First-principles data

At the RPBE//r2SCAN+rVV10 level, the reaction H2O(g) → O(surface) + H2(g) on bare W(110) following oxygen adsorption, 7.1 × 10¹⁴ cm⁻² O added (periodic surface cell, 0.85 nm² in area) (remark: r2SCAN+rVV10 missed its lab check) shows an average reaction energy from zero to this coverage of -1.46 eV.
According to RPBE//r2SCAN+rVV10, the reaction HBr(g) → HBr(surface, split or whole) on (111) surface of cubic bixbyite In2O3, initially clean, following adsorption of 0.6 HBr nm⁻² (periodic surface cell, 1.78 nm² in area) (remark: not checked against measurements) has an average reaction energy from zero to this coverage of -2.06 eV.
At the HSE06//r2SCAN+rVV10 level, the reaction N(surface) + 3 HF(g) → 3 F(surface) + NH3(g) on AlN(10-10), with one F on each top Al and one H on each top N, after replacing 2.2 N per nm² by 3 F each (0.93 nm² cell) (remark: not checked against measurements; a rebuilt layer, which a real surface needn't reach) shows an average reaction energy from zero to this coverage of -2.05 eV and an average reaction energy from 1.1 per nm² to this coverage of -2.10 eV.
According to RPBE//r2SCAN+rVV10, the reaction F(g) → F(surface) on MoS2 monolayer with an F adatom density of 2.9 nm⁻² (periodic surface cell, 1.40 nm² in area) (remark: not checked against measurements; a rebuilt layer, which a real surface needn't reach; its electronic state is in doubt) has an average reaction energy from zero to this coverage of -2.15 eV.
At the rev-vdW-DF2//r2SCAN+rVV10 level, the reaction F(g) → F(surface) on initially bare Si0.5Ge0.5(100), with buckled dimers (p(2×2)), after adsorbing 3.3 F per nm² (periodic surface cell, 1.23 nm² in area) (remark: r2SCAN+rVV10 missed its lab check on metals; one random arrangement of the alloy) shows an average reaction energy from zero to this coverage of -5.57 eV.
At the HSE06//r2SCAN+rVV10 level, the reaction 1/2 O2(g) → O(surface) on diamond (100) surface, initially bare with (2×1) symmetric dimers, with 4.0 × 10¹⁴ O atoms/cm² adsorbed (periodic surface cell, 1.01 nm² in area) (remark: r2SCAN+rVV10 missed its lab check on metals; a rebuilt layer, which a real surface needn't reach; r2SCAN+rVV10's magnetism here may be an artefact) shows an average reaction energy from zero to this coverage of -2.83 eV and an average reaction energy from 1.0 per nm² to this coverage of -3.02 eV.
At the RPBE//r2SCAN+rVV10 level, the reaction O(surface) + 2 HF(g) → 2 F(surface) + H2O(g) on (0001)-oriented α-phase Al2O3 (initially adsorbate-free) with 2 F substituted per O removed, at 0.7 O removed per nm² (periodic surface cell, 1.37 nm² in area) (remark: not checked against measurements) shows an average reaction energy from zero to this coverage of -2.40 eV.
According to r2SCAN+rVV10, the reaction 1/2 S2(g) → S(surface) on initially bare Ni(111), after adsorbing 1.6 S per nm² (0.62 nm² cell) (remark: this method missed its lab check; its electronic state is in doubt) has an average reaction energy from zero to this coverage of -2.85 eV.
At the r2SCAN+rVV10 level, the reaction OH(surface) + HBr(g) → Br(surface) + H2O(g) on rearranged form of hydroxylated hexagonal La2O3(0001), with OH, after replacing 7.5 OH per nm² by Br (1.20 nm² cell) (remark: not checked against measurements; a rebuilt layer, which a real surface needn't reach) shows an average reaction energy from zero to this coverage of -0.82 eV and an average reaction energy from 5.0 per nm² to this coverage of -0.59 eV.
According to RPBE//r2SCAN+rVV10, the reaction 1/2 H2(g) → H(surface) on Si(110), with one H on each top Si atom, after adsorbing 3.2 H per nm² (1.25 nm² cell) (remark: r2SCAN+rVV10 missed its lab check on metals; a rebuilt layer, which a real surface needn't reach) has an average reaction energy from zero to this coverage of 0.17 eV and an average reaction energy from 1.6 per nm² to this coverage of 0.07 eV.
At the rev-vdW-DF2//r2SCAN+rVV10 level, the reaction O(surface) + 1/2 S2(g) → S(surface) + 1/2 O2(g) on initially bare monoclinic HfO2(-111), after replacing 6.9 O per nm² by S (1.31 nm² cell) (remark: not checked against measurements; a rebuilt layer, which a real surface needn't reach) shows an average reaction energy from zero to this coverage of 1.96 eV.
At the RPBE//r2SCAN+rVV10 level, the reaction O(surface) + 2 HF(g) → 2 F(surface) + H2O(g) on initially bare amorphous InGaZnO4 surface after substitution of 2 F for each of 3.4 O atoms per nm² (periodic surface cell, 1.16 nm² in area) (remark: not checked against measurements; a rebuilt layer, which a real surface needn't reach; one patch of a glass that a learned potential made) shows an average reaction energy from zero to this coverage of -1.40 eV and an average reaction energy from 1.7 per nm² to this coverage of -1.38 eV.
According to RPBE//r2SCAN+rVV10, the reaction H2O(g) → O(surface) + H2(g) on initially bare Cu(110), after adsorbing 22.3 O per nm² (0.72 nm² cell) (remark: r2SCAN+rVV10 missed its lab check; a rebuilt layer, which a real surface needn't reach; r2SCAN+rVV10's magnetism here may be an artefact) has an average reaction energy from zero to this coverage of 1.41 eV.
At the r2SCAN+rVV10 level, the reaction OH(surface) + HF(g) → F(surface) + H2O(g) on α-cristobalite SiO2(101) with 4.9 single silanols per nm², after replacing 4.9 OH per nm² by F (1.63 nm² cell) (remark: not checked against measurements) shows an average reaction energy from zero to this coverage of -0.34 eV and an average reaction energy from 3.7 per nm² to this coverage of -0.33 eV.
According to RPBE//r2SCAN+rVV10, the reaction O(surface) + Br2(g) → 2 Br(surface) + 1/2 O2(g) on initially bare wurtzite ZnO(10-10), after replacing 4.5 O per nm² by 2 Br each (1.34 nm² cell) (remark: not checked against measurements; a rebuilt layer, which a real surface needn't reach) has an average reaction energy from zero to this coverage of -0.38 eV.
According to r2SCAN+rVV10, the reaction Cl(g) → Cl(surface) on Ir(111), with a quarter layer of O in fcc hollows (2×2), after adsorbing 11.8 Cl per nm² (periodic surface cell, 1.02 nm² in area) (remark: this method missed its lab check; a rebuilt layer, which a real surface needn't reach; r2SCAN+rVV10's magnetism here may be an artefact) has an average reaction energy from zero to this coverage of -2.45 eV.
At the rev-vdW-DF2//r2SCAN+rVV10 level, the reaction NH3(g) → N(surface) + 3/2 H2(g) on bare Al(111) following nitrogen adsorption, 4.8 × 10¹⁴ cm⁻² N added (periodic surface cell, 0.83 nm² in area) (remark: r2SCAN+rVV10 missed its lab check; a rebuilt layer, which a real surface needn't reach) shows an average reaction energy from zero to this coverage of -0.75 eV.
According to rev-vdW-DF2//r2SCAN+rVV10, the reaction H(g) → H(surface) on bare Mo(110) following hydrogen adsorption, 3.6 × 10¹⁴ cm⁻² H added (periodic surface cell, 0.84 nm² in area) (remark: r2SCAN+rVV10 missed its lab check) has an average reaction energy from zero to this coverage of -3.14 eV.
According to RPBE//r2SCAN+rVV10, the reaction N(surface) + 3 HCl(g) → 3 Cl(surface) + NH3(g) on reconstructed, initially clean β-Si3N4(0001) slab with 3 Cl substituted for each of 0.7 N atoms per nm² (periodic surface cell, 1.50 nm² in area) (remark: not checked against measurements; a rebuilt layer, which a real surface needn't reach; its edge-sharing tetrahedra may be unusually reactive) has an average reaction energy from zero to this coverage of -5.28 eV.
At the rev-vdW-DF2//r2SCAN+rVV10 level, the reaction H2S(g) → S(surface) + H2(g) on initially unpassivated RuAl(110) with sulfur adsorbed to an areal density of 12.0 atoms/nm² (periodic surface cell, 1.00 nm² in area) (remark: r2SCAN+rVV10 missed its lab check; a rebuilt layer, which a real surface needn't reach; r2SCAN+rVV10's magnetism here may be an artefact) shows an average reaction energy from zero to this coverage of -1.44 eV.
According to rev-vdW-DF2//r2SCAN+rVV10, the reaction HI(g) → I(surface) + 1/2 H2(g) on (010)-oriented NiSi (Pnma axes, b shortest) with 7.1 iodine atoms per square nanometer adsorbed on its previously bare surface (periodic surface cell, 1.13 nm² in area) (remark: not checked against measurements; a rebuilt layer, which a real surface needn't reach; the starting surface has a lower form) has an average reaction energy from zero to this coverage of -1.43 eV.
At the r2SCAN+rVV10 level, the reaction 1/2 H2(g) → H(surface) on initially bare InP(110), after adsorbing 16.3 H per nm² (1.47 nm² cell) (remark: this method missed its lab check on metals; a rebuilt layer, which a real surface needn't reach) shows an average reaction energy from zero to this coverage of 0.00 eV and an average reaction energy from 12.2 per nm² to this coverage of 0.15 eV.
At the RPBE//r2SCAN+rVV10 level, the reaction 1/2 O2(g) → O(surface) on bare Ru(0001) following oxygen adsorption, 23.8 × 10¹⁴ cm⁻² O added (periodic surface cell, 0.76 nm² in area) (remark: r2SCAN+rVV10 missed its lab check; a rebuilt layer, which a real surface needn't reach; r2SCAN+rVV10's magnetism here may be an artefact) shows an average reaction energy from zero to this coverage of -1.26 eV and an average reaction energy from 15.9 per nm² to this coverage of -0.23 eV.
According to rev-vdW-DF2//r2SCAN+rVV10, the reaction HCl(g) → Cl(surface) + 1/2 H2(g) on bare Pd(110) following chlorine adsorption, 7.0 × 10¹⁴ cm⁻² Cl added (periodic surface cell, 0.86 nm² in area) (remark: r2SCAN+rVV10 missed its lab check; its electronic state is in doubt; r2SCAN+rVV10's magnetism here may be an artefact) has an average reaction energy from zero to this coverage of -0.90 eV.
At the RPBE//r2SCAN+rVV10 level, the reaction O(surface) + F2(g) → 2 F(surface) + 1/2 O2(g) on initially bare monoclinic ZrO2(-111), after replacing 6.8 O per nm² by 2 F each (1.33 nm² cell) (remark: not checked against measurements) shows an average reaction energy from zero to this coverage of -4.36 eV.
At the rev-vdW-DF2//r2SCAN+rVV10 level, the reaction HCl(g) → Cl(surface) + 1/2 H2(g) on initially unpassivated GaAs(110) with chlorine adsorbed to an areal density of 8.9 atoms/nm² (periodic surface cell, 1.35 nm² in area) (remark: r2SCAN+rVV10 missed its lab check on metals; a rebuilt layer, which a real surface needn't reach) shows an average reaction energy from zero to this coverage of -0.78 eV.
At the rev-vdW-DF2//r2SCAN+rVV10 level, the reaction HCl(g) → HCl(surface, split or whole) on rearranged form of bare β-Ga2O3(010), after adsorbing 7.3 HCl per nm² (1.37 nm² cell) (remark: not checked against measurements; a rebuilt layer, which a real surface needn't reach) shows an average reaction energy from zero to this coverage of -1.70 eV and an average reaction energy from 5.1 per nm² to this coverage of -1.16 eV.